hexagonal Pd2La (space group P6/mmm), (0001) biaxial strain, ε = +1% by PET-OMat-S (machine-learned potential) -> strain energy E_s 2.073 meV atom⁻¹, mean in-plane normal stress in the tension-positive convention 1.427 GPa
pyrochlore Ti2La2O7 (space group Fd-3m), (110) biaxial strain, ε = +3% by r2SCAN -> strain energy E_s 22.94 meV atom⁻¹, mean in-plane normal stress in the tension-positive convention 9.415 GPa
cubic HgCsBr3 (space group Pm-3m), [111] axis strained uniaxially by -1% by r2SCAN -> strain energy E_s 0.291 meV atom⁻¹, tension-positive uniaxial stress -0.250 GPa
W3MoFe8 (space group P3m1), +2% biaxial strain in the (10-10) plane by EAM (force field) -> strain energy E_s 12.53 meV atom⁻¹, mean in-plane normal stress in the tension-positive convention 7.698 GPa
rhombohedral AlGaO3 (space group R3c), (0001) biaxial strain, ε = +1.2% by PET-OMat-S (machine-learned potential) -> strain energy E_s 3.994 meV atom⁻¹, mean in-plane normal stress in the tension-positive convention 5.595 GPa
rhombohedral NbTaLi2O6 (space group R-3), +2% strain along [1-100], no Poisson relaxation by PW91 -> strain energy E_s 3.408 meV atom⁻¹, tension-positive uniaxial stress 4.878 GPa
rhombohedral WZr4C5 (space group R-3m), (0001) biaxial strain, ε = -1% by PET-OMAD-S (machine-learned potential) -> strain energy E_s 3.680 meV atom⁻¹, mean in-plane normal stress in the tension-positive convention -4.937 GPa
ceria (CeO2), strained +1.5% in shear between [110] and [001] by PET-OMat-S (machine-learned potential) -> strain energy E_s 0.491 meV atom⁻¹, σ_shear 0.754 GPa
orthorhombic AlGa3P3As (space group Amm2), [100] axis strained uniaxially by +2.4% by GFN1-xTB (tight binding) -> strain energy E_s 3.560 meV atom⁻¹, tension-positive uniaxial stress 2.113 GPa
hexagonal InTaS2 (space group P-6m2), +1.5% strain along [1-100], no Poisson relaxation by PET-OMAD-S (machine-learned potential) -> strain energy E_s 1.932 meV atom⁻¹, tension-positive uniaxial stress 1.987 GPa
hexagonal Al3TiC3 (space group P6_3/mmc), (0001) biaxial strain, ε = -2% by PBE -> strain energy E_s 13.20 meV atom⁻¹, mean in-plane normal stress in the tension-positive convention -9.866 GPa
tetragonal Ni2ErSi2 (space group I4/mmm), (100) biaxial strain, ε = -1.5% by CHGNet 0.3.0 (machine-learned potential) -> strain energy E_s 2.925 meV atom⁻¹, mean in-plane normal stress in the tension-positive convention -2.109 GPa